Computed values

- monoclinic Ga2O3, N-Ti pair (N_O–Ti_Ga): hybrid DFT (HSE06) (remark: shallow levels aren't counted) lowest stable charge 0 e
- monoclinic HfO2 [P21/c], La on Hf's site next to La on Hf's site: hybrid DFT (HSE06) (remark: shallow levels aren't counted) lowest stable charge -2 e